DFT results

Compound & Symmetry & Case & Functional & Remark & Result \\
\hline
ordered Sn₀.₇₅Si₀.₂₅O₂ & #71 & Sb on the Sn site (Sb_Sn) (site 1 of 2), 1 in 9 & r²SCAN & - & lattice constant a 6.165 Å; lattice constant b 6.559 Å; lattice constant c 6.580 Å; mean distance from the doped site to its 6 nearest neighbours 2.066 Å; change in volume per atom 1.088 % \\
K₂Al₂O₃F₂ & #12 & - & DFT-LDA & - & computed widest gap near the Fermi level 3.816 eV; computed gap between filled and empty levels 3.816 eV \\
BaZnGa2Al & I-4m2 & neutral Al interstitial, 25-atom cell & HSEsol & - & density of states within about 0.4 eV of the Fermi level 0.237 states/eV per atom \\
Y₅InSe₄ & #87 & neutral In-on-Y antisite defect (In_Y) (next to 2 In and 4 Se), 30-atom cell, from the pure elements & r²SCAN & - & defect formation energy 2.49 eV \\
Ti₃SiO₈ & #10 & neutral vacant Ti site (Va_Ti) (site 1 of 2), 48-atom cell, from the pure elements & r²SCAN & - & defect formation energy 15.08 eV \\
NbPtGe & P-6m2 & neutral Pt-on-Ge antisite, 36-atom cell & HISS & - & density of states within about 0.4 eV of the Fermi level 0.420 states/eV per atom \\
TaW₃(100) slab & #71 & 9.5 Å film & HSE & doubtful: it includes the strain energy of another functional's geometry & surface energy 4.31 J/m2 \\
Ta₂W(110) slab & #63 & 9.4 Å film & HISS & - & work function 3.67 eV \\